La3Bi2Te in Immm, no. 71; r2SCAN+rVV10; per-atom electron population of the occupied La(5d) states 2.0; per-atom electron population of the occupied La(4f) states 0.2; normalized first moment of the occupied La 4f projected density of states about E_F -1.91 eV; per-atom electron population of the occupied Bi(6s) states 1.6; normalized first moment of the occupied Bi 6s projected density of states about E_F -10.85 eV; per-atom electron population of the occupied Bi(6p) states 3.7
Ba5GaBr5 in C2/m; r2SCAN+rVV10; per-atom electron population of the occupied Br(4p) states 5.8; normalized first moment of the occupied Br 4p projected density of states about E_F -5.63 eV
Sc6BiAs2Se3 in C2/m, no. 12; r2SCAN; per-atom electron population of the occupied Sc(3d) states 1.9; normalized first moment of the occupied Sc 3d projected density of states about E_F -3.08 eV; per-atom electron population of the occupied Bi(6s) states 1.6; normalized first moment of the occupied Bi 6s projected density of states about E_F -11.57 eV; per-atom electron population of the occupied Bi(6p) states 4.0; normalized first moment of the occupied Bi 6p projected density of states about E_F -2.89 eV
Cs3Ac2PaTe6 in C2/m, no. 12; r2SCAN+rVV10; per-atom electron population of the occupied Cs(5p) states 6.0; normalized first moment of the occupied Cs 5p projected density of states about E_F -10.25 eV; per-atom electron population of the occupied Ac(6d) states 1.9; per-atom electron population of the occupied Ac(5f) states 0.4; normalized first moment of the occupied Ac 5f projected density of states about E_F -4.05 eV; per-atom electron population of the occupied Pa(6d) states 2.1
CuPtSbS3 in P212121; r2SCAN; per-atom electron population of the occupied Cu(3d) states 9.7; DOS-weighted average of E − E_VBM over occupied Cu 3d states -2.05 eV; per-atom electron population of the occupied Pt(5d) states 8.6; DOS-weighted average of E − E_VBM over occupied Pt 5d states -3.43 eV; per-atom electron population of the occupied Sb(5s) states 1.9; DOS-weighted average of E − E_VBM over occupied Sb 5s states -8.76 eV
Li3Nd2(BO3)3 in P21/c, no. 14; r2SCAN; per-atom electron population of the occupied Nd(5d) states 1.1; DOS-weighted average of E − E_VBM over occupied Nd 5d states -3.01 eV; per-atom electron population of the occupied B(2p) states 1.0; DOS-weighted average of E − E_VBM over occupied B 2p states -4.30 eV; per-atom electron population of the occupied O(2p) states 5.0; DOS-weighted average of E − E_VBM over occupied O 2p states -2.53 eV
Hf2ZrGa2 in P4/mbm; r2SCAN; per-atom electron population of the occupied Hf(5d) states 3.0; normalized first moment of the occupied Hf 5d projected density of states about E_F -1.51 eV; per-atom electron population of the occupied Zr(4d) states 3.0; normalized first moment of the occupied Zr 4d projected density of states about E_F -1.21 eV; per-atom electron population of the occupied Ga(4s) states 1.0; normalized first moment of the occupied Ga 4s projected density of states about E_F -6.62 eV
SrCaZn4 in F-43m, no. 216; r2SCAN; per-atom electron population of the occupied Zn(3d) states 10; normalized first moment of the occupied Zn 3d projected density of states about E_F -7.25 eV
NiIr2Sn4 in R-3m; r2SCAN; per-atom electron population of the occupied Sn(5p) states 2.5; normalized first moment of the occupied Sn 5p projected density of states about E_F -3.69 eV
Y5Bi4S in I4/m, no. 87; r2SCAN+rVV10; per-atom electron population of the occupied Y(4d) states 2.0; per-atom electron population of the occupied Bi(6s) states 1.6; normalized first moment of the occupied Bi 6s projected density of states about E_F -11.32 eV; per-atom electron population of the occupied Bi(6p) states 3.9; normalized first moment of the occupied Bi 6p projected density of states about E_F -2.78 eV; per-atom electron population of the occupied S(3p) states 4.8
LaCuZn3 in P63/mmc; r2SCAN; per-atom electron population of the occupied La(5d) states 3.3; normalized first moment of the occupied La 5d projected density of states about E_F -1.90 eV; per-atom electron population of the occupied La(4f) states 0.2; normalized first moment of the occupied La 4f projected density of states about E_F -1.56 eV; per-atom electron population of the occupied Cu(3d) states 9.8; normalized first moment of the occupied Cu 3d projected density of states about E_F -3.21 eV
HoRh6Ge4 in P-6m2, no. 187; r2SCAN; per-atom electron population of the occupied Ho(5d) states 2.0; normalized first moment of the occupied Ho 5d projected density of states about E_F -3.00 eV; per-atom electron population of the occupied Rh(4d) states 8.4; normalized first moment of the occupied Rh 4d projected density of states about E_F -2.70 eV; per-atom electron population of the occupied Ge(4s) states 1.3; normalized first moment of the occupied Ge 4s projected density of states about E_F -9.52 eV